First-principles data

With r2SCAN, we obtain for Cu3Au-type Pt₃Ge(110) an E_vac − E_F of 4.79 eV.

With r2SCAN, we obtain for the (0001) surface of Ti2W2N5 (P-3m1) a surface energy γ of 0.07 J m-2.

With r2SCAN, we obtain for the (201) surface of orthorhombic TiNiSi (Pnma) (no spin) a surface energy γ of 2.62 J m-2.

Calculations on orthorhombic K₄(SO₄)Te (Pmc2₁, #26) with HSE06 yield a calculated smallest direct band-gap energy E_g,dir of 3.33 eV, a ρ_calc of 2.71 g cm⁻³ and a signed distance to the hull of all other phases (positive above) of 19 meV atom⁻¹.

Calculations on MgCdTe2 (P-4m2) with r2SCAN yield a bulk modulus B of 39 GPa.

With r2SCAN+D4, we obtain for trigonal GaTeBr (P3m1, #156) an E_exfol of 13.9 meV Å⁻².

Calculations on monoclinic Ru₂GaAs (P2₁, #4) with r2SCAN+rVV10 yield a formation energy of -0.29 eV atom⁻¹.

With r2SCAN, we obtain for tetragonal Fe₃Co₄Zn (I4₁/amd, #141) a ρ_calc of 8.56 g cm⁻³, a signed distance to the hull of all other phases (positive above) of 27 meV atom⁻¹, an atomization energy per atom of 4.45 eV atom⁻¹ and a DOS at the Fermi level of 0.47 per eV per atom.

With r2SCAN, we obtain for Mn4PtB4 (Immm) a maximum local moment m_max of 3.07 μB, a μ_0M of 0.00 T, an abs(P(E_F)) of 0.00 % and a lowest energy among non-FM spin configurations, referenced to FM of -55 meV per magnetic atom.

Calculations on tetragonal BaCaSc₂O₅(001) (P4/mmm, #123) with r2SCAN yield a VBM depth below vacuum of 2.40 eV.

With r2SCAN, we obtain for orthorhombic Ta₂W₆CoAl (Cmmm, #65) a shear modulus G of 125 GPa and a modulus of elasticity in tension of 322 GPa.

Calculations on cubic Zn₅I₂O₁₂ (Pn3̄, #201) with r2SCAN yield a shear modulus G of 56 GPa and a modulus of elasticity in tension of 150 GPa.

Calculations on triclinic Cu₂Si₂O₅ (P1, #1) with r2SCAN+U+rVV10 yield a formation energy of -2.16 eV atom⁻¹.

Calculations on monoclinic MgCrO₄(010) (C2/m, #12) (no spin) with r2SCAN+rVV10 yield a surface energy γ of 0.65 J m-2.

With r2SCAN, we obtain for the (110) surface of NaAlGeO4 (I-4) a surface energy γ of 1.69 J m-2.

With r2SCAN, we obtain for tetragonal Re₃TcGa₂Al₂Si₄ (P4mm, #99) a calculated bandgap energy of 0.48 eV.

With r2SCAN, we obtain for trigonal Sr₄Ru₂O₉ (P321, #150) a total magnetic moment per atom of 0.00 μB per atom.

Calculations on cubic NaCd₃O₄(100) (Pm3̄m, #221) with r2SCAN yield a surface energy γ of 0.67 J m-2.

With r2SCAN, we obtain for monoclinic Y₃NiSi₃ (C2/m, #12) (remark: the magnetic order is undecided) a total magnetic moment per atom of 0.10 μB per atom.

With r2SCAN, we obtain for PdPt5 (P4/mmm) a calculated bandgap energy of 0.00 eV.

With r2SCAN, we obtain for monoclinic Pd₂ZnSi(103̄) (P2₁, #4) a surface energy γ of 1.32 J m-2.

With r2SCAN, we obtain for cubic CuRh₂Se₂S₂ (F4̄3m, #216) a formation energy of -0.52 eV atom⁻¹.

Calculations on triclinic La₄₇Ni₁₅ZnC (P1, #1) (no spin) with r2SCAN yield a volume per atom of 29.8 Å³ per atom.

With r2SCAN, we obtain for orthorhombic Li₂SiTe₂Se (Cmc2₁, #36) a volume per atom of 27.6 Å³ per atom.